First-principles data

* gas-phase ion-pair formation e⁻ + GeH3(NHtBu) → GeH2(NHtBu)⁺ + H⁻ + e⁻: r2SCAN-D4//ωB97X-D3(BJ) (remark: not checked against measurements) Eth (thermochemical, 0 K) 9.02 eV
* AlH(NCO)⁺ + H + 2e⁻ channel in electron ionization of gaseous AlH₂(NCO): PBE0-D3(BJ)//ωB97X-D3(BJ) (remark: not checked against measurements) Eth (thermochemical, 0 K) 10.78 eV
* gas-phase dissociative electron attachment e⁻ + SiBr(NMe2)2 → SiBr(NMe2) + NMe2⁻: r2SCAN-D4//ωB97X-D3(BJ) (remark: not checked against measurements) Eth (thermochemical, 0 K) 1.58 eV
* gas-phase dissociative electron attachment e⁻ + InH2(SMe) → InH2⁻ + SMe: r2SCAN-D4//ωB97X-D3(BJ) (remark: not checked against measurements) Eth (thermochemical, 0 K) 1.68 eV
* the gas-phase dissociative electron attachment e⁻ + TaI → Ta + I⁻: CCSD(T)//ωB97X-D3(BJ) (remark: not checked against measurements; includes a large, rough spin-orbit shift; a ground state's spin is unsure; an atom's spin-orbit lowering may be too small) Eth (thermochemical, 0 K) -0.65 eV
* process WOBr(g) + e⁻ → WBr(g) + O⁺(g) + 2e⁻: PBE0-D3(BJ)//ωB97X-D3(BJ) (remark: not checked against measurements) Eth (thermochemical, 0 K) 21.15 eV
* the gas-phase dissociative electron attachment e⁻ + SiF3 → SiF2⁻ + F: CCSD(T)//ωB97X-D3(BJ) (remark: not checked against measurements) Eth (thermochemical, 0 K) 4.25 eV
* gas-phase dissociative electron attachment e⁻ + AlMe2Ph → AlMePh⁻ + CH3: CCSD(T)//ωB97X-D3(BJ) (remark: not checked against measurements) Eth (thermochemical, 0 K) 2.35 eV
* gas-phase negative ion formation via e⁻ + SiFI₂ → SiFI⁻ + I: ωB97M-V//ωB97X-D3(BJ) (remark: not checked against measurements) Eth (thermochemical, 0 K) 0.12 eV
* process CH₂CN(g) + e⁻ → CHCN(g) + H⁺(g) + 2e⁻, parent molecule: cyanomethyl radical: CCSD(T)//ωB97X-D3(BJ) (remark: not checked against measurements) Eth (thermochemical, 0 K) 18.05 eV
* O⁻ formation by electron impact on gas-phase FNO₂ (ion-pair channel, with FNO⁺ left as a weakly bound complex): CCSD(T)//ωB97X-D3(BJ) (remark: not checked against measurements) Eth (thermochemical, 0 K) 13.02 eV
* gas-phase dissociative electron attachment e⁻ + Bi(OMe)2 → Bi(OMe)⁻ + OCH3: ωB97M-V//ωB97X-D3(BJ) (remark: not checked against measurements) Eth (thermochemical, 0 K) 0.85 eV
* gas-phase dissociative ionization e⁻ + Ir(Me-amd)(cod) → Ir(Me-amd)⁺ + cod + 2 e⁻, Me-amd: N,N'-dimethylacetamidinato, cod: 1,5-cyclooctadiene: PBE0-D3(BJ)//ωB97X-D3(BJ) (remark: not checked against measurements) Eth (thermochemical, 0 K) 11.04 eV
* gas-phase dissociative ionization e⁻ + Si2H5(NiPr2) → SiH3SiHN(CH(CH3)2)2 + H⁺ + 2 e⁻, parent molecule: (diisopropylamino)disilane: CCSD(T)//ωB97X-D3(BJ) (remark: not checked against measurements) Eth (thermochemical, 0 K) 17.23 eV
* process CF₂BrI(g) + e⁻ → CF₂Br(g) + I⁺(g) + 2e⁻: CCSD(T)//ωB97X-D3(BJ) Eth (thermochemical, 0 K) 12.29 eV
* the gas-phase dissociative electron attachment e⁻ + LaH(vinyl)2 → La(vinyl)2 + H⁻: r2SCAN-D4//ωB97X-D3(BJ) (remark: not checked against measurements) Eth (thermochemical, 0 K) 2.17 eV